Calculated properties

HSE06 hybrid DFT predicts that interstitial O in amorphous InGaZnO4 (cooled at 270 K/ps) (at a site where it rests at charge 0 as a peroxide ion, with O bonded to Zn at 1.94 Å, Zn at 1.98 Å, and O bonded to Zn at 1.93 Å, In at 2.15 Å) (remark: a learned potential made the glass; not checked against measurements, and a related check on crystals missed; a single hole may be bound too weakly; one site in one model; includes a lasting rearrangement of the glass) has a transition level below conduction band (-1/-2) of 1.04 eV and a transition level above valence band (-1/-2) of 1.33 eV.
DD-PBE0 predicts that interstitial H in amorphous In-Ga-Mg oxide (In:Ga:Mg = 1:1:1) (154-atom sample no. 6) (remark: a learned potential made the glass; not checked against measurements) has a transition level below conduction band (+1/-1, between each charge's most stable site, counting only the hydride at -1) of 0.04 eV and a transition level below conduction band (+1/-1, between each charge's most stable site) of 0.55 eV.